According to harmonic transition-state theory on optB88-vdW//rev-vdW-DF2, Al(CH₃)₂* + CuI* → Al(CH₃)₂I* + Cu* on Al/Cu-terminated θ-CuAl₂(101) (remark: the same calculation in rev-vdW-DF2 missed its lab check on barriers; an adsorbate has partly split) has a base-10 logarithm of the per-site reverse rate constant in s⁻¹ at 300 °C and unit coverages of 10.8.

According to harmonic transition-state theory on RPBE//rev-vdW-DF2, the reaction Ru(C2H5)Cp(CO)2* → Ru(C2H4)Cp(CO)2* + H* on Ru(10-15) (remark: an adsorbate's ring lies on the surface, and has nearly left its metal) has a base-10 logarithm of the per-site reverse rate constant in s⁻¹ at 300 °C and unit coverages of -8.4.

At the harmonic transition-state theory on RPBE//rev-vdW-DF2 level, the reaction Si3H8* → SiH3SiH2* + SiH3* on Si-terminated NiSi2(111) precovered with 15.6 Ni per nm² (1.15 nm² cell) (remark: the barrier may be far too high, as the path may not begin at the reactant's lowest pose; the saddle is mainly another motion than the bond's breaking) shows a base-10 logarithm of the per-site reverse rate constant in s⁻¹ at 300 °C and unit coverages of -1.3 and a common logarithm of the reaction probability per molecule striking the surface from the gas at 300 °C of 0.0.

According to harmonic transition-state theory on rev-vdW-DF2, the reaction Ni(iPr-dad)2* → Ni(CH3CH(CH3)NCHCHNC(CH3)CH3)(iPr-dad)* + H* on Ni(111) (iPr-dad: 1,4-diisopropyl-1,4-diazabutadiene) (remark: this method missed its lab check on barriers; close to its periodic image, so may depend on the cell's size; the barrier may be far too high, as the path may not begin at the reactant's lowest pose) has a base-10 logarithm of the per-site reverse rate constant in s⁻¹ at 300 °C and unit coverages of -1.7.

According to harmonic transition-state theory on r²SCAN+rVV10//rev-vdW-DF2, the reaction SiBrI3* → SiI3* + Br* on Si/Ti-terminated C54-TiSi2(131) (axes a < b < c) (remark: the same calculation in rev-vdW-DF2 missed its lab check on barriers; it probably has a faster way to split; only an estimate, as no saddle converged; a reactant or product has no intact minimum) has a base-10 logarithm of the per-site reverse rate constant in s⁻¹ at 300 °C and unit coverages of -0.9.

At the harmonic transition-state theory on RPBE//rev-vdW-DF2 level, the reaction HI* + F* → HF* + I* on Rh(111) precovered with 11.9 F per nm² (1.01 nm² cell) (remark: an adsorbed state may be short-lived; the path may rise further; only an estimate, as no saddle converged) shows a base-10 logarithm of the per-site reverse rate constant in s⁻¹ at 300 °C and unit coverages of -14.0.

At the harmonic transition-state theory on rev-vdW-DF2 level, the reaction Al(CH3)2Cl* + RuCl2(CO)3* → Al(CH3)2Cl2* + RuCl(CO)3* on Al/Ru-terminated RuAl(110) (remark: this method missed its lab check on barriers; a bond is so stretched that an adsorbate may be little more than its pieces; only an estimate, as no saddle converged; further bonds break past the saddle) shows a base-10 logarithm of the per-site reverse rate constant in s⁻¹ at 300 °C and unit coverages of 9.5.

At the harmonic transition-state theory on rev-vdW-DF2 level, the reaction SiF* → F* + Si* on Si-terminated tetragonal WSi2(112) precovered with 4.8 Cl per nm² (periodic surface cell of 1.24 square nanometres) (remark: this method missed its lab check on clean surfaces' barriers; the surface itself rearranges; the layer rearranges into a higher form than its reference, and a lower one may exist) shows a base-10 logarithm of the per-site reverse rate constant in s⁻¹ at 300 °C and unit coverages of 1.2.

According to harmonic transition-state theory on rev-vdW-DF2, the formation of Co(TMEDA)Cl* and AlCl₄* from Co(TMEDA)Cl₂* and AlCl₃* over Al/Co-terminated CoAl(110) (tmeda: tetramethylethylenediamine) (remark: this method missed its lab check on barriers; a bond is so stretched that an adsorbate may be little more than its pieces; the program warned about an electronic state; only an estimate, as no saddle converged; further bonds break past the saddle) has a base-10 logarithm of the per-site reverse rate constant in s⁻¹ at 300 °C and unit coverages of -0.7.

At the harmonic transition-state theory on r²SCAN+rVV10//rev-vdW-DF2 level, the reaction Zr(CH3)Cp2Cl* + H* → ZrCp2Cl* + CH4* on Al-terminated D023-ZrAl3(110) (remark: the same calculation in rev-vdW-DF2 missed its lab check on barriers) shows a base-10 logarithm of the per-site reverse rate constant in s⁻¹ at 300 °C and unit coverages of -2.0.

According to harmonic transition-state theory on optB88-vdW//rev-vdW-DF2, Cl transfer to the surface (SiCl₂* → SiCl* + Cl*) on the Si-terminated CoSi₂(111) slab with a preadsorbed O layer of 10.8 atoms nm⁻² (periodic surface cell of 1.12 square nanometres) (remark: the same calculation in rev-vdW-DF2 missed its lab check on clean surfaces' barriers; the surface itself rearranges; the layer rearranges into a lower form than its reference; an adsorbed state may be short-lived; the layer has a lower arrangement that the search missed; may include a further rebuilding of the surface; only an estimate, as no saddle converged; may be too fast, as any rise to the separated fragments isn't counted) has a base-10 logarithm of the per-site reverse rate constant in s⁻¹ at 300 °C and unit coverages of 2.7.

At the harmonic transition-state theory on rev-vdW-DF2 level, the reaction Si3H8* → SiH3SiH2* + SiH3* on Co/Si-terminated CoSi(100) precovered with 3.2 Me-amd per nm² (1.56 nm² cell, Me-amd: N,N'-dimethylacetamidinate) (remark: this method missed its lab check on clean surfaces' barriers; the layer has a lower arrangement that the search missed; the barrier may be far too high, as the path may not begin at the reactant's lowest pose; the barrier may be too low, as DFT didn't follow the whole path) shows a base-10 logarithm of the per-site reverse rate constant in s⁻¹ at 300 °C and unit coverages of -8.3 and a log₁₀ of the reaction probability per gas-surface collision at 300 °C, without blocking by the layer of -16.3.

At the harmonic transition-state theory on optB88-vdW//rev-vdW-DF2 level, the surface reaction NH₃_ads → NH₂_ads + H_ads on Ir(211) with 9.1 × 10¹⁴ cm⁻² of preadsorbed NH (periodic surface cell of 1.09 square nanometres) (remark: the same calculation in rev-vdW-DF2 missed its lab check on clean surfaces' barriers; the layer rearranges into a higher form than its reference, and a lower one may exist) shows a base-10 logarithm of the per-site reverse rate constant in s⁻¹ at 300 °C and unit coverages of 5.8.

At the harmonic transition-state theory on rev-vdW-DF2 level, cleavage of fluorine from surface-bound PF₃, with PF₂ and F both staying adsorbed, on NiAl(100) terminated by aluminum (remark: this method missed its lab check on barriers; an adsorbate has partly split; further bonds break past the saddle) shows a base-10 logarithm of the per-site reverse rate constant in s⁻¹ at 300 °C and unit coverages of -3.1.

According to harmonic transition-state theory on RPBE//rev-vdW-DF2, the reaction SiH2Cl2* → SiHCl2* + H* on Ni/Si-terminated NiSi(111) precovered with 1.9 Me-amd per nm² (1.54 nm² cell, Me-amd: N,N'-dimethylacetamidinate) (remark: the layer rearranges into a higher form than its reference, and a lower one may exist; the barrier may be too high, as the path starts above the reactants' lowest state; the search may have missed a lower arrangement of the layer; the saddle is mainly another motion than the bond's breaking) has a base-10 logarithm of the per-site reverse rate constant in s⁻¹ at 300 °C and unit coverages of 0.1.

At the harmonic transition-state theory on RPBE//rev-vdW-DF2 level, the dissociation of adsorbed SiCl₂I into adsorbed SiClI and Cl on Mo/Si-terminated tetragonal MoSi₂(110) shows a base-10 logarithm of the per-site reverse rate constant in s⁻¹ at 300 °C and unit coverages of 10.6.

According to harmonic transition-state theory on RPBE//rev-vdW-DF2, HCOOH(ads) → COOH(ads) + H(ads) on Mo(321) at a Br precoverage of 6.3 nm⁻² (periodic surface cell of 1.11 square nanometres) has a base-10 logarithm of the per-site reverse rate constant in s⁻¹ at 300 °C and unit coverages of 4.3.

At the harmonic transition-state theory on RPBE//rev-vdW-DF2 level, the reaction Ni(EtCp)* + H* → Ni* + EtCpH* on Al-terminated Ni2Al3(10-11) (EtCpH: 1-ethylcyclopentadiene) (remark: the surface itself rearranges; the saddle is only one stage's, and another may be higher; a lower minimum than the products' lies just after the saddle; DFT didn't follow the whole path) shows a base-10 logarithm of the per-site reverse rate constant in s⁻¹ at 300 °C and unit coverages of -3.2.

At the harmonic transition-state theory on rev-vdW-DF2 level, the reaction SiH2Cl2* → SiH2Cl* + Cl* on Si-terminated MnP-type RhSi(011) (axes b < a < c) precovered with 8.8 Cl per nm² (periodic surface cell of 1.58 square nanometres) (remark: this method missed its lab check on clean surfaces' barriers; the layer rearranges into a higher form than its reference, and a lower one may exist; an adsorbed state may be short-lived) shows a base-10 logarithm of the per-site reverse rate constant in s⁻¹ at 300 °C and unit coverages of -1.5.

According to harmonic transition-state theory on RPBE//rev-vdW-DF2, the reaction Ti(CH3)Cp2* → Ti(CH3)(Cp)* + (Cp)* on Si/Ti-terminated Ti5Si3(0001) (remark: the program warned about an electronic state; an earlier saddle may be higher) has a base-10 logarithm of the per-site reverse rate constant in s⁻¹ at 300 °C and unit coverages of 5.0.

According to harmonic transition-state theory on r²SCAN+rVV10//rev-vdW-DF2, AlH(CH₃)₂* ⟶ AlH(CH₃)* + CH₃* on Al/Sc-terminated Al₃Sc(111) with an Br areal density of 8.6 atoms per nm² (periodic surface cell of 1.16 square nanometres) (remark: the same calculation in rev-vdW-DF2 missed its lab check on clean surfaces' barriers; an adsorbed state may be short-lived; no saddle, and the path may rise further) has a base-10 logarithm of the per-site reverse rate constant in s⁻¹ at 300 °C and unit coverages of 7.7.

At the harmonic transition-state theory on r²SCAN+rVV10//rev-vdW-DF2 level, the reaction Hf(NH3)Cp2Cl2* → Hf(NH2)Cp2Cl2* + H* on Hf/N-terminated HfN(100) (remark: the same calculation in rev-vdW-DF2 missed its lab check on barriers; an adsorbate's ring lies on the surface, and has nearly left its metal; the barrier may be far too high, as the path may not begin at the reactant's lowest pose; only an estimate, as no saddle converged) shows a base-10 logarithm of the per-site reverse rate constant in s⁻¹ at 300 °C and unit coverages of -15.1.

At the harmonic transition-state theory on r²SCAN+rVV10//rev-vdW-DF2 level, the reaction SiH2I2* → SiHI2* + H* on Si-terminated IrSi(011) (axes b < a < c) precovered with 4.4 PF3 per nm² (periodic surface cell of 1.57 square nanometres) (remark: the same calculation in rev-vdW-DF2 missed its lab check on clean surfaces' barriers; an adsorbed state may be short-lived; the barrier may be too low, as DFT didn't follow the whole path) shows a base-10 logarithm of the per-site reverse rate constant in s⁻¹ at 300 °C and unit coverages of -0.5.

According to harmonic transition-state theory on RPBE//rev-vdW-DF2, the reaction CHCCHCC* → CHCC* + CHC* on Al/Ir-terminated IrAl(110) precovered with 15.6 Al per nm² (1.02 nm² cell) (remark: the surface itself rearranges; the barrier may be too high, as the path starts above the reactants' lowest state; the products may have a lower form, or attract) has a base-10 logarithm of the per-site reverse rate constant in s⁻¹ at 300 °C and unit coverages of 6.6.